DFT results

BEEF-vdW predicts that Hf substituting for Ca in CaMgSn6 in P4/mmm (1 in 4) has a DOS near E_F (about ±0.4 eV) of 0.465 states/eV per atom.